First-principles data

optB88-vdW on rev-vdW-DF2 geometries run on (-111) face of bare monoclinic HfO2, ordered monolayer of the phosphonic acid C12H27O3P (R-PO(OH)2 → RPO3H* + H*, R = dodecyl, H* on a surface anion), molecular coverage 2.29 nm⁻², 1 per periodic cell (remark: not checked against measurements; protons moved, so the layer isn't quite the equation's product) finished: reaction energy per molecule (from the uncoated surface and the gas, negative if favourable) = -4.86 eV